First-principles data

Compound	Symmetry	Case	Functional	Remark	Work function Φ [eV]
HfTiSi4	Amm2	(010) surface, 7.2 Å film	GGA-PBE	-	4.53
LiFeAs	P4/nmm	(100)-oriented surface, thickness t = 3.7 Å	r2SCAN+rVV10	doubtful	4.22
Pt3Au2Cu	C2/m	(100)-oriented surface, thickness t = 8.6 Å	BLYP	-	4.93
ZrPtGe2	Pmn21	(100)-oriented surface, thickness t = 6.1 Å	r2SCAN meta-GGA	-	4.44
Pd	-	film with its surfaces parallel to the (10-10) planes, ~9 Å thick, outermost Pd replaced by Cu	DFT-LDA	-	5.08
IrCoCdSi	P4mm	(110)-oriented surface, thickness t = 6.0 Å	GGA-PBEsol	-	4.69
TaW	Cmmm	(010)-oriented surface, thickness t = 6.9 Å	vdW-DF-cx	-	4.52
Al3N2As	P3m1	(11-20) surface, 9.8 Å film	GGA-PBEsol	-	3.92